Calculated properties

aqueous [Ti(C10H14N2O8)(H2O)2]²⁺, dodecahedral, singlet, ligand bound by 2 amine N and 4 carboxyl O, protonated at carboxyl O ×2; ligand, in any protonation state: ethylenediaminetetraacetate; ωB97M-V/SMD//B3LYP-D4 with 12 explicit outer waters (remark: a species often fell apart among outer waters); total intrinsic atomic orbital charge on the outer waters 0.62 e
clean α-MoO<sub>3</sub>(010) surface with an adsorbed Co_3 cluster, lowest-energy structure found, unreacted with the surface; rev-vdW-DF2 (remark: the same calculation in r2SCAN+rVV10 missed its lab check; an atom lies within the surface; may include a change of the surface itself; includes the cost of raising sunken adatoms to the surface); energy to detach one atom as an isolated adatom -0.53 eV
Ir thermal ALD on Ir(100) with CpIr(cod) as precursor and N<sub>2</sub>H<sub>4</sub> as co-reactant, doses: 10 Pa for 2 s then 100 Pa for 10 s, with 5 s purges, cod: 1,5-cyclooctadiene; a mean-field microkinetic model on optB88-vdW//rev-vdW-DF2 (worse than guessing on published processes) (remark: this model missed its lab check; the model has no sink for the precursor's carbon, so any that stays limits growth; no sign that the precursor is stable); highest temperature of the ALD window (scanned from 50 to 400 °C) 400 °C
Hf(N(CH3)2)3Cp adsorbed on Si-terminated HfSi(210) (axes b < c < a); rev-vdW-DF2 (remark: this method missed its lab check); formation energy (against Hf(N(CH3)2)3Cp(g)) -1.62 eV; formation energy (against Hf(s), CH4(g), NH3(g) and H2(g)) 7.47 eV
Li diffusion along the Σ5 (310)[001] symmetric tilt grain boundary in fcc Rh; r²SCAN (remark: this method missed its lab check); energy of the substitutional Li above the most stable state of Li there 0.00 eV; energy of the pair of substitutional Li and a vacancy on Rh sites above the most stable state of Li there 1.27 eV; energy of the Li interstitial or interstitialcy above the most stable state of Li there 0.38 eV
indium- and molybdenum-doped TiO<sub>2</sub> anatase (2 In and 1 Mo in place of titanium in 16 formula units), energetically most favorable arrangement found, stress-free cell (P-4m2), referred to ideal anatase axes with a ≤ b, mechanically clamped single-domain response at 0 K; LDA (remark: the same calculation in r2SCAN+rVV10 missed its lab check; a very soft mode makes the permittivity uncertain along one axis; functionals disagree over twofold along one direction; functionals disagree on whether it's polar); mean static permittivity 256; static permittivity along a 373; static permittivity along b 373; static permittivity along c 22.6
clean (11-20) surface of the 4H polytype of SiC, surface Si atom (bonded to 3 C, and to Cl of the adsorbate; 0.1 Å below the adsorbate-free surface's top heavy atom; Si-C 1.78 to 1.87 Å, Si-adsorbate Cl 2.21 Å) beside intact adsorbed HfCl4, adsorption density 0.93 nm⁻²; r2SCAN on r2SCAN+rVV10 geometries; Bader charge of Si (ground state) 2.75 e; Bader charge of Si (with the core hole, counting its charge) 1.80 e
gaseous AsH(NEtMe)2⁻, doublet, anion of: bis(ethylmethylamino)arsine; ωB97X-D3(BJ) (remark: the ion is at best metastable); As-H distance (center to ligand) 1.529 Å; As-N distance (center to ligand) 2.056 Å; H-As-N angle 84 degrees; N-As-N angle 153 degrees
monoclinic HfO<sub>2</sub> (P2<sub>1</sub>/c, monoclinic), complex of Ti at the Hf position and a Li interstitial defect (Ti<sub>Hf</sub>–Li<sub>i</sub>), M<sub>tot</sub> = 1 μ_B at q = 0, M<sub>tot</sub> = 2 μ_B at q = -1; HSE (remark: such values missed their lab check); relaxation energy (charge 0, from the geometry of charge -1) 0.93 eV; Huang Rhys factor (charge 0, from the geometry of charge -1) 17; effective phonon energy (charge 0, along the 0/-1 configuration coordinate) 48 meV; relaxation energy (charge -1, from the geometry of charge 0) 0.87 eV; Huang Rhys factor (charge -1, from the geometry of charge 0) 17; effective phonon energy (charge -1, along the 0/-1 configuration coordinate) 45 meV
gas-phase protolysis Hf(N(CH3)2)4 + CH3CH(CH3)OH → Hf(CH3CH(CH3)O)(N(CH3)2)3 + HN(CH3)2; r2SCAN-D4//ωB97X-D3(BJ) (remark: the same calculation in ωB97M-V missed its lab check on transition metals' reaction enthalpies); reaction enthalpy at 298 K -76.1 kJ/mol
2H-WSe<sub>2</sub>, complex of O at the Se position and P at the Se position (O<sub>Se</sub>–P<sub>Se</sub>), 2H polytype, at the measured lattice, charge 0, C1 symmetry, local vibrational mode: the 3rd highest of 7; r²SCAN; share of the mode's kinetic energy (on the defect's O) 0.96; share of the mode's kinetic energy (on a W 2.07 Å from the defect's O) 0.02; angle of the motion from the c axis (for the defect's O) 87 degrees
hydrogen-terminated silicon (110) surface with one H on each topmost atom, recoil ejection of H from the surface, H on top of the slab with 1 H-Si bond to the surface, kicked 25° off the outward normal along a random unobstructed azimuth, 1.25 nm² lateral cell, 0 K; r2SCAN molecular dynamics (remark: this method missed its lab check on differences between elements' cohesive energies); threshold recoil energy 3.67 eV; ratio of the threshold recoil energy to the frozen-atom removal energy 1.05